the reaction Ru(C2H5)Cp(CO)2(g) + 16/3 O3(g) → Ru(s) + 9 CO2(g) + 5 H2(g) | CCSD(T) with measured sublimation enthalpies | heat of reaction at 298 K (ΔH): -42.40 eV
the reaction 1/2 [RhCl(CO)2]2(g) + 1/6 B2H6(g) → Rh(s) + 1/3 BCl3(g) + 2 CO(g) + 1/2 H2(g) | ωB97M(2) with measured sublimation enthalpies (remark: the same calculation in ωB97M-V missed its lab check) | heat of reaction at 298 K (ΔH): 0.62 eV
overall reaction TiBr4(g) + 6 SiHCl3(g) = TiSi2(s) + 4 SiCl4(g) + 4 HBr(g) + 2 HCl(g) | CCSD(T) with measured sublimation enthalpies and rev-vdW-DF2's formation energy of the solid | heat of reaction at 298 K (ΔH): 3.92 eV
reaction MoO2(acac)2(g) + chd(g) → Mo(s) + C6H6(g) + 4 CH3CHO(g) + 2 CO(g), acac: acetylacetonate, chd: 1,3-cyclohexadiene | CCSD(T) with measured sublimation enthalpies | heat of reaction at 298 K (ΔH): 3.10 eV
the reaction IrCl(CO)3(g) + Al(CH3)3(g) + 1/2 H2(g) → Ir(s) + Al(CH3)2Cl(g) + 3 CO(g) + CH4(g) | CCSD(T) with measured sublimation enthalpies | heat of reaction at 298 K (ΔH): -0.51 eV
reaction Ti(N(CH3)2)3Cp(g) + 3/2 [AlI3]2(g) + 11/2 H2(g) → Al3Ti(s) + 3 CH3NCH2(g) + 5/2 C2H4(g) + 9 HI(g) | ωB97M-V with measured sublimation enthalpies and rev-vdW-DF2's formation energy of the solid (remark: this method missed its lab check) | heat of reaction at 298 K (ΔH): 13.17 eV
reaction Ni(dmap)2(g) + 1/3 Si3H8(g) → NiSi(s) + 2 CH3N(CH3)CH2C(CH3)O(g) + 7/3 H2(g), dmap: 1-dimethylamino-2-propoxide | ωB97M-V with measured sublimation enthalpies and rev-vdW-DF2's formation energy of the solid (remark: this method missed its lab check) | heat of reaction at 298 K (ΔH): -0.61 eV
reaction Ni(acac)2(g) + 5 AlH3(N(CH3)3)(g) → NiAl3(s) + 2 AlH2(acac)(g) + 5 N(CH3)3(g) + 11/2 H2(g), acac: acetylacetonate | ωB97M(2) with measured sublimation enthalpies and rev-vdW-DF2's formation energy of the solid (remark: the same calculation in ωB97M-V missed its lab check) | heat of reaction at 298 K (ΔH): -3.30 eV
reaction Ir(EtCp)(cod)(g) + SiHCl3(g) + 7/2 H2(g) → IrSi(s) + cyclo[C(CHCH3)CHCHCHCH](g) + 2 C2H4(g) + C2H2(g) + 2 CH4(g) + 3 HCl(g), cod: 1,5-cyclooctadiene | CCSD(T) with measured sublimation enthalpies and rev-vdW-DF2's formation energy of the solid | heat of reaction at 298 K (ΔH): 3.18 eV
the reaction IrF6(g) + 3/2 Al(CH3)3(g) → IrAl(s) + 1/2 AlF3(g) + 9/2 CH3F(g) | ωB97M(2) with measured sublimation enthalpies and rev-vdW-DF2's formation energy of the solid (remark: the same calculation in ωB97M-V missed its lab check) | heat of reaction at 298 K (ΔH): -8.25 eV
reaction Ni(Me-amd)2(g) + 2 SiH4(g) → NiSi2(s) + 2 CH3NC(CH3)NCH2(g) + 5 H2(g), Me-amd: N,N'-dimethylacetamidinate | ωB97M(2) with measured sublimation enthalpies and rev-vdW-DF2's formation energy of the solid (remark: the same calculation in ωB97M-V missed its lab check) | heat of reaction at 298 K (ΔH): 0.88 eV
the reaction 3 Rh(acac)3(g) + 4 SiH4(g) → Rh3Si4(s) + 9 CH3CCH(g) + 9 CH2CO(g) + 7/2 H2(g) + 9 H2O(g), acac: acetylacetonate | ωB97M(2) with measured sublimation enthalpies and rev-vdW-DF2's formation energy of the solid (remark: the same calculation in ωB97M-V missed its lab check) | heat of reaction at 298 K (ΔH): 19.11 eV
the reaction TiBr4(g) + 3/2 Si2H6(g) → TiSi(s) + 2 SiBr2(g) + 9/2 H2(g) | ωB97M-V with measured sublimation enthalpies and rev-vdW-DF2's formation energy of the solid (remark: this method missed its lab check) | heat of reaction at 298 K (ΔH): 1.44 eV
the reaction [AlH(CH3)2]3(g) + RuO4(g) → RuAl(s) + 2 Al(CH3)3(g) + 5/4 O2(g) + 3/2 H2O(g) | ωB97M-V with measured sublimation enthalpies and rev-vdW-DF2's formation energy of the solid (remark: this method missed its lab check) | heat of reaction at 298 K (ΔH): -3.56 eV
reaction Co(CO)4(g) + SiH3CH3(g) → CoSi(s) + 4 CO(g) + 3/2 H2(g) + CH3(g) | ωB97M-V with measured sublimation enthalpies and rev-vdW-DF2's formation energy of the solid (remark: this method missed its lab check) | heat of reaction at 298 K (ΔH): 0.81 eV
reaction NbH3Cp2(g) + 4 SiH2Cl2(g) → NbSi2(s) + 2 SiCl2(g) + 5 C2H2(g) + 7/2 H2(g) + 4 HCl(g) | ωB97M-V with measured sublimation enthalpies and rev-vdW-DF2's formation energy of the solid (remark: this method missed its lab check) | heat of reaction at 298 K (ΔH): 14.46 eV